Computed values

| compound | space group | functional | energy at which direct absorption first reaches 1 per micrometre [eV] | theoretical absorption threshold measured from the band-gap energy [eV] | energy at which direct absorption first reaches 10 per micrometre [eV] | α_dir(589 nm) [per μm] | ideal PCE at 0.5 μm absorber thickness (direct transitions only) [%] |
|---|---|---|---|---|---|---|---|
| C4H8N6O2 | P21/c | r²SCAN+rVV10 shifted to the HSE06 gap | 5.64 | 0.01 | 5.85 | 0.00 | 0.0 |